DFT results

When an arsenic substitutional on tellurium in cadmium telluride (CdTe) (charge -1, atom: Cd with 1 As at 2.59 Å and 3 Te at 2.89 Å, 2.6 Å from the defect) is calculated with r²SCAN ΔSCF (remark: such values missed their lab check, which had only other elements), the Cd 3d core-level binding energy shift from the defect-free crystal is -0.60 eV, the initial-state contribution to the Cd 3d core-level shift relative to the perfect crystal is -0.57 eV and the core-hole screening component of the cadmium 3d XPS chemical shift vs. the defect-free crystal is -0.03 eV.